Al7Co2Fe2 [R-3m, #166] | r2SCAN meta-GGA | heat of formation: -0.12 eV per atom
HfTaAlC [P-6m2] | DFT-LDA | heat of formation: -0.68 eV per atom